First-principles data

| Crystal | Case | Functional | Remark | Result |
|---|---|---|---|---|
| α-cristobalite SiO2(101) with 4.9 single silanols per nm² | reaction O-HfCl(OH)2* + H2O → O-Hf(OH)3* + HCl (co-reactant's ligand exchange; following O-H* + HfCl4 → O-HfCl3* + HCl and then O-HfCl3* + H2O → O-HfCl2(OH)* + HCl and then O-HfCl2(OH)* + H2O → O-HfCl(OH)2* + HCl; the grafted Hf is bonded to one O and one OH of the surface), 1.63 nm² cell | r2SCAN+rVV10 | the saddle may be that of another motion | q_Bader of the reacting Hf atom at the TS 2.72 e; q_Bader of the reacting Cl atom at the TS -0.48 e; q_Bader of the reacting O atom at the TS -1.25 e; q_Bader of the reacting H atom at the TS 0.42 e |
| amorphous HfO2 with 6.7 OH per nm² | reaction PhSH → SPh* + H* (by S-H scission; PhSH = benzenethiol), 1.19 nm² cell | r2SCAN+rVV10 | one patch of a glass that a learned potential made | Bader partial charge on the reacting Hf atom in the transition-state structure 2.70 e; Bader partial charge on the reacting O atom in the transition-state structure -1.23 e; Bader partial charge on the reacting S atom in the transition-state structure -0.35 e; Bader partial charge on the reacting H atom in the transition-state structure 0.41 e |